BeH2 (P3_121) by GGA-PBE → heat of formation -0.03 eV/atom [experimental value: BeH2 (phase not stated): formation enthalpy -4.6 kcal/mol, or -0.0665 eV/atom (298.15 K)]